Simulation summary

NaCrSe2 (space group P-3m1) by DFT (PBEsol) -> lowest optical phonon at the zone centre (negative if imaginary) 121.8 cm⁻¹
In2Al6As7Bi (space group P3m1) by PET-OMat-S (machine-learned potential) -> lowest optical phonon at the zone centre (negative if imaginary) 19.72 cm⁻¹
PtCo4V2GeSi4 (space group No. 107) by MACE-MPA-0 (machine-learned potential) -> lowest optical phonon at the zone centre (negative if imaginary) 77.93 cm⁻¹
AgIr2Mg6 (space group No. 164) by DFT (PBEsol) -> lowest optical phonon at the zone centre (negative if imaginary) 54.31 cm⁻¹